[HSE06] MgK2S2 in #72: calculated electronic band gap = 3.90 eV
[HSE06] MgSr2TeO6 in #12: calculated electronic band gap = 4.71 eV
[HSE06] InAuZr in #216: calculated electronic band gap = 0.69 eV
[HSE06] GaFeTeO6 in #163: calculated electronic band gap = 3.51 eV
[r2SCAN+rVV10] In11Ac3 in #71: calculated electronic band gap = 0.00 eV
[HSE06] Ti3InN2 in #194: calculated electronic band gap = 0.00 eV
[r2SCANh] ordered Cd0.75Zn0.25Se0.0625S0.9375 in #160: calculated electronic band gap = 2.28 eV
[r²SCAN] Ba18Sr35ZnO54 in P1: calculated electronic band gap = 3.17 eV
[HSE06] CdGaON in Pca21: calculated electronic band gap = 1.68 eV
[HSEsol] PtZn4Cd11Te16 in #121: calculated electronic band gap = 0.77 eV
[vdW-DF3-opt2] Na2AsSe2S in #12: calculated electronic band gap = 1.04 eV
[r²SCAN] Bi8Sb7PO32 in #2: calculated electronic band gap = 2.88 eV
[HSE06] Li6Si2O7 in #113: calculated electronic band gap = 6.70 eV
[DD-r2SCANH with spin-orbit coupling] Mg2Zr3O8 in C2/m: calculated electronic band gap = 6.74 eV
[HSE06] YNaTe4 in #125: calculated electronic band gap = 0.59 eV
[GW (G₀W₀@HSE06)] Mg8Hg7SnO16 in C2/m, start: HSE06: calculated electronic band gap = 1.07 eV